PBE0-D3(BJ)/SMD//B3LYP-D4 predicts that the aqueous Si-N bond cleavage of SiF2-NH within the ring cluster SiF2NH(SiH2NH) (silicon nitride model) by F⁻ (3 additional explicit water molecules, 1 M etchant, associative mechanism) (remark: this method missed its lab check; no saddle was found, so a constrained structure stands in for it) has a Gibbs free energy change from the isolated reactants to transition state 3 (silicon–nitrogen bond scission) at 25 °C of 2.0 kJ mol⁻¹.
ωB97M-V/C-PCM//B3LYP-D4 gives the aqueous cleavage of the Si-O bond of Si(OSi(OH)3)F2-OSi(OH)3 (a cluster model of SiO2) by water (helped by H3PO4) (3 additional explicit water molecules, 1 M etchant, associative mechanism) (remark: this method missed its lab check; in ωB97M-V/SMD it lies below a neighboring minimum, so is no barrier from that side) a free energy of the third activated complex (H transfer) relative to the sum of the individual reactant free energies at 25 °C of 34.3 kJ mol⁻¹.
PBE0-D3(BJ)/SMD//B3LYP-D4 predicts that acid hydrolysis of the Si–O bond in the SiO2 cluster model SiF3-OSiH3 by aqueous H3O⁺ (1 additional explicit water molecule(s), etchant 1 mol/L, associative pathway) (remark: this method missed its lab check; in ωB97M-V/SMD it lies below a neighboring minimum, so is no barrier from that side; with so few waters the separated reactants lie too high, so the etchant seems too reactive) has a Gibbs free energy change from the isolated reactants to transition state 3 (silicon–oxygen bond scission) at 25 °C of 83.5 kJ mol⁻¹.
ωB97M-V/SMD//B3LYP-D4 gives Zr-O bond breaking by H2SO4(aq) in ZrO2 modeled as a Zr(OH)3-OZr(OH)3 cluster (pathway with the new ligand coordinating to the metal first, 3 additional explicit waters, preformed etchant complex at 1 mol/L) (remark: this method missed its lab check; in ωB97M-V/SMD it lies below a neighboring minimum, so is no barrier from that side; includes the metal's uptake of water; the metal may hold too few waters; forms with a further bridge, which can be much lower, were left out) a free energy of the third activated complex (H transfer) relative to the sum of the individual reactant free energies at 25 °C of -128.7 kJ mol⁻¹.
ωB97M-V/SMD//B3LYP-D4 gives the Si(NHSiH3)(NH2)2-NHSiH3 + H2O reaction in aqueous solution (Si–N cleavage, silicon nitride cluster model) (pure water, 3 explicit water molecules added, via the associative pathway) (remark: this method missed its lab check; in ωB97M-V/SMD it lies below a neighboring minimum, so is no barrier from that side) a free energy of the third activated complex (H transfer) relative to the sum of the individual reactant free energies at 25 °C of 40.0 kJ mol⁻¹.
PBE0-D3(BJ)/SMD//B3LYP-D4 gives Ge-O bond breaking by HF(aq) in GeO2 modeled as a Ge(OGeH3)2(OH)-OGeH3 cluster (3 additional explicit water molecules, 1 M etchant, associative mechanism) (remark: this method missed its lab check) a Gibbs free energy change from the isolated reactants to transition state 3 (germanium–oxygen bond scission) at 25 °C of 32.0 kJ mol⁻¹ and a product-complex free energy at 25 °C, referenced to the free reactants of 21.2 kJ mol⁻¹.
ωB97M-V/SMD//B3LYP-D4 predicts that the aqueous oxidation of the Si-Si bond of SiH2(NH2)-SiH3 (a cluster model of silicon-rich nitride) by H2O2 (stepwise oxidation mechanism, 3 additional explicit waters, etchant concentration 1 mol/L) (remark: this method missed its lab check; probably too high, as this functional overestimates saddles with a long O-O bond) has a Gibbs energy of the third transition state relative to the separated reactants (2 Si-O bonds form, Si-Si breaks and O-O breaks, 25 °C) of 49.3 kJ/mol.
LC-ωPBE-D3(BJ)/SMD//B3LYP-D4 predicts that the aqueous cleavage of the Si-O bond of Si(OH)2F-OSiH3 (a cluster model of SiO2) by H3PO4 (2 further explicit waters, etchant at 1 mol/L, associative path) (remark: this method missed its lab check; in ωB97M-V/SMD it lies below a neighboring minimum, so is no barrier from that side) has a Gibbs free energy change from the isolated reactants to transition state 3 (silicon–oxygen bond scission) at 25 °C of 48.9 kJ mol⁻¹.
LC-ωPBE-D3(BJ)/SMD//B3LYP-D4 predicts that the aqueous cleavage of the Ti-O bond of Ti(OH)2F-OTi(OH)3 (a cluster model of TiO2) by H3PO4 (3 further explicit waters, etchant at 1 mol/L, a path on which the metal first binds the new group) (remark: this method missed its lab check; the vibrations don't confirm a saddle; includes the metal's uptake of water; the metal may hold too few waters; forms with a further bridge, which can be much lower, were left out) has a Gibbs free energy change from the isolated reactants to transition state 3 (titanium–oxygen bond scission) at 25 °C of -0.7 kJ mol⁻¹.
ωB97M-V/SMD//B3LYP-D4 gives the reaction of the WO3 model cluster WO2(OH)-OWO2OH with HF2⁻ and NH4⁺ in water that breaks the W–O bond (pathway with the new ligand coordinating to the metal first, 3 additional explicit waters, preformed etchant complex at 1 mol/L) (remark: this method missed its lab check; the vibrations don't confirm a saddle; includes the metal's uptake of water; the metal may hold too few waters; forms with a further bridge, which can be much lower, were left out) a Gibbs free energy change from the isolated reactants to transition state 3 (tungsten–oxygen bond scission) at 25 °C of -51.4 kJ mol⁻¹.
r2SCAN-D4/SMD//B3LYP-D4 predicts that the NH3-facilitated splitting of the Si–N linkage of Si(NH2)(OH)2-N(SiH3)2 (a molecular model of silicon nitride) by water in aqueous media (3 additional explicit water molecules, 1 M etchant, associative mechanism) (remark: this method missed its lab check; in ωB97M-V/SMD it lies below a neighboring minimum, so is no barrier from that side) has a free energy of the third activated complex (H transfer) relative to the sum of the individual reactant free energies at 25 °C of 39.1 kJ mol⁻¹ and a G(TS4) − G(separated reactants) for Si–N cleavage with H transfer at 25 °C of 42.1 kJ mol⁻¹.
ωB97M-V/SMD//B3LYP-D4 predicts that the cleavage of the Ge-O bond in GeF3-OSi(OH)3 (a model cluster for Ge silicate) by aqueous HCl (associative mechanism, 3 additional explicit waters, preformed etchant complex at 1 mol/L) (remark: this method missed its lab check; in ωB97M-V/SMD it lies below a neighboring minimum, so is no barrier from that side) has a free energy of the third activated complex (H transfer) relative to the sum of the individual reactant free energies at 25 °C of -37.9 kJ mol⁻¹ and a ΔG(TS4) vs. separated reactants (H transfer, 25 °C) of -26.6 kJ mol⁻¹.
ωB97M-V/C-PCM//B3LYP-D4 gives Si-O bond cleavage in Si(OH)F2-OH by HF in aqueous solution (3 additional explicit water molecules, 1 M etchant, associative mechanism) (remark: this method missed its lab check; the vibrations don't confirm a saddle) a Gibbs free energy change from the isolated reactants to transition state 3 (silicon–oxygen bond scission) at 25 °C of 19.5 kJ mol⁻¹.
LC-ωPBE-D3(BJ)/SMD//B3LYP-D4 predicts that the silicon nitride wet-etch step in which aqueous H3O⁺ breaks the Si-N bond of the model cluster Si(NH2)2(OH)-NHSiH3 by acid hydrolysis (2 additional explicit water molecules, 1 M etchant, associative mechanism) (remark: this method missed its lab check; in ωB97M-V/SMD it lies below a neighboring minimum, so is no barrier from that side) has a G_rel of the 3rd TS (Si-O bond-forming step, T = 25 °C, zero at separated reactants) of -45.7 kJ mol⁻¹.
DLPNO-CCSD(T)/CBS//B3LYP-D4 plus ωB97M-V/SMD solvation gives the silicon nitride wet-etch step in which two HF molecules cleave the Si-N bond of the model cluster Si(OH)F2-NHSiH3 in water (associative mechanism, 3 additional explicit waters, preformed etchant complex at 1 mol/L) (remark: this method missed its lab check; no saddle was found, so a constrained structure stands in for it) a Gibbs free energy change from the isolated reactants to transition state 3 (silicon–nitrogen bond scission) at 25 °C of -1.7 kJ mol⁻¹.
ωB97M-V/C-PCM//B3LYP-D4 predicts that the cleavage of the Ti-O bond in Ti(OSiH3)2(OH)-OSiH3 (a model cluster for Ti silicate) by aqueous H3PO4 (extra explicit waters: 3, etchant: 1 M, path: new group binds to the metal first) (remark: this method missed its lab check; no saddle was found, so a constrained structure stands in for it; includes the metal's uptake of water; the metal may hold too few waters; forms with a further bridge, which can be much lower, were left out) has a Gibbs free energy change from the isolated reactants to transition state 3 (titanium–oxygen bond scission) at 25 °C of 26.7 kJ mol⁻¹.
ωB97M-V/SMD//B3LYP-D4 gives Si–O bond cleavage in SiF3-OSiH3 (a cluster model of SiO2) by OH⁻ in aqueous solution (6 additional explicit water molecules, 1 M etchant, associative mechanism) (remark: this method missed its lab check; in ωB97M-V/SMD it lies below a neighboring minimum, so is no barrier from that side) a free energy at 25 °C of the third activated complex (2 hydrogen transfers) with the separated reactants taken as zero of -29.8 kJ mol⁻¹ and a ΔG(TS4) vs. separated reactants (H transfer, 25 °C) of -35.0 kJ mol⁻¹.
PBE0-D3(BJ)/SMD//B3LYP-D4 predicts that the cleavage of the Hf–O bond of the hafnium silicate cluster model HfF3-OSi(OH)3 by HF2⁻ in water (extra explicit waters: 3, etchant: 1 M, path: new group binds to the metal first) (remark: this method missed its lab check; in ωB97M-V/SMD it lies below a neighboring minimum, so is no barrier from that side; includes the metal's uptake of water; the metal may hold too few waters; forms with a further bridge, which can be much lower, were left out) has a free energy of the third activated complex (H transfer) relative to the sum of the individual reactant free energies at 25 °C of -127.0 kJ mol⁻¹.
PBE0-D3(BJ)/SMD//B3LYP-D4 predicts that the aqueous oxidation of the Ge-Si bond of GeH3-SiH3 (a cluster model of SiGe) by H2O2 with F⁻ (3 further explicit waters, etchant at 1 mol/L, its parts already together, multistep oxidation) (remark: this method missed its lab check; no saddle was found, so a constrained structure stands in for it; in ωB97M-V/SMD it lies below a neighboring minimum, so is no barrier from that side) has a G_rel of the 3rd TS (Si-O bond-forming step, T = 25 °C, zero at separated reactants) of 61.3 kJ mol⁻¹.
r2SCAN-D4/SMD//B3LYP-D4 gives Si-O bond breaking by HF(aq) in SiO2 modeled as a Si(OH)F2-OSiH3 cluster (without additional explicit water molecules, etchant 1 mol L⁻¹, associative route) (remark: this method missed its lab check; in ωB97M-V/SMD it lies below a neighboring minimum, so is no barrier from that side) a Gibbs free energy change from the isolated reactants to transition state 3 (silicon–oxygen bond scission) at 25 °C of 11.8 kJ mol⁻¹.
r2SCAN-D4/SMD//B3LYP-D4 gives aqueous-phase Ge–O bond scission by HF + H3O⁺ in the GeO model cluster Ge(OH)-OGeOH (associative mechanism, 3 additional explicit waters, preformed etchant complex at 1 mol/L) (remark: this method missed its lab check; in ωB97M-V/SMD it lies below a neighboring minimum, so is no barrier from that side) a free energy of the third activated complex (H transfer) relative to the sum of the individual reactant free energies at 25 °C of -44.6 kJ mol⁻¹.
PBE0-D3(BJ)/SMD//B3LYP-D4 predicts that the cleavage of the Zr–O bond of the zirconium silicate cluster model ZrF3-OSi(OH)3 by HF2⁻ in water (extra explicit waters: 3, etchant: 1 M, path: new group binds to the metal first) (remark: this method missed its lab check; in ωB97M-V/SMD it lies below a neighboring minimum, so is no barrier from that side; includes the metal's uptake of water; the metal may hold too few waters; forms with a further bridge, which can be much lower, were left out) has a free energy of the third activated complex (H transfer) relative to the sum of the individual reactant free energies at 25 °C of -109.2 kJ mol⁻¹.
ωB97M-V/C-PCM//B3LYP-D4 predicts that the aqueous cleavage of the Ge-Ge bond of Ge(OH)2F-GeH3 (a cluster model of germanium) by HF (3 further explicit waters, etchant at 1 mol/L, associative path) (remark: this method missed its lab check; in ωB97M-V/SMD it lies below a neighboring minimum, so is no barrier from that side) has a free energy at 25 °C of the third activated complex (2 hydrogen transfers) with the separated reactants taken as zero of 168.9 kJ mol⁻¹.
ωB97M-V/SMD//B3LYP-D4 predicts that Si-O bond breaking by H3PO4(aq) in SiO2 modeled as a SiF3-OSi(OH)3 cluster (1 additional explicit water molecule(s), etchant 1 mol/L, associative pathway) (remark: this method missed its lab check; in ωB97M-V/SMD it lies below a neighboring minimum, so is no barrier from that side) has a free energy of the third activated complex (H transfer) relative to the sum of the individual reactant free energies at 25 °C of 27.5 kJ mol⁻¹.